formula  space group  case  functional  remark  result
4H-SiC  P6$_3$mc, no. 186  Al$_\text{C}$, at the k site of C, total magnetic moment 0 μ_B for q = +5 and 1 μ_B for q = +4  r2SCAN  it has rearranged away from the named sites; an unsure charge correction; one charge would lose its carrier to a band; such barriers missed their lab check, and real ones can be far lower  classical barrier for hole capture at charge state +4 (configuration-coordinate diagram) 0.34 eV; Marcus barrier height for hole trapping at the defect with charge +4 0.34 eV
GaN  -  Cd$_\text{Ga}$–Cd$_\text{Ga}$, net magnetization 1 μB (q = -1), 0 μB (q = -2)  DD-r²SCAN  the pair isn't bound at some charges; from an extrapolated curve; such barriers missed their lab check, and real ones can be far lower  classical barrier for hole capture at charge state -2 (configuration-coordinate diagram) 1.35 eV
m-HfO$_2$  -  Ca$_\text{Hf}$–H$_\text{i}$, M$_{tot}$ = 1 μ_B at q = -2, M$_{tot}$ = 0 μ_B at q = -3, metastable state at q = -2  HISS  one charge is never the lowest (negative U); the pair isn't bound at some charges; such barriers missed their lab check, and real ones can be far lower  classical electron capture barrier at charge -2 from the configuration coordinate diagram 0.07 eV; activation barrier for capture of an electron at charge -2, Marcus model 0.08 eV
alpha-Al$_2$O$_3$  R$\bar{3}$c, no. 167  Si$_\text{Al}$, M$_{tot}$ = 1 μ_B at q = 0, M$_{tot}$ = 0 μ_B at q = -1, metastable state at q = 0  r2SCAN  it has rearranged away from the named sites; one charge is never the lowest (negative U); such barriers missed their lab check, and real ones can be far lower  classical electron capture barrier at charge 0 from the configuration coordinate diagram 0.00 eV; activation barrier for capture of an electron at charge 0, Marcus model 0.00 eV; classical barrier for hole capture at charge state -1 (configuration-coordinate diagram) 1.80 eV; Marcus barrier height for hole trapping at the defect with charge -1 1.23 eV